Q: What does HSE06-D3(BJ)//r2SCAN+rVV10 give for the etch step (*O)3SiF + H2O(g) → (*O)2SiF(OH) + *OH (H2O breaking the Si-O back bond; biaxially strained by -4%) on single-silanol-terminated (101) surface of α-cristobalite SiO2 with a hydroxyl density of 4.9 nm⁻² (1.50 nm² supercell) (remark: not checked against measurements)?
A: The adsorption energy of the pre-reaction complex (negative if exothermic) is -0.66 eV and the product energy relative to the separated reactants is -0.24 eV.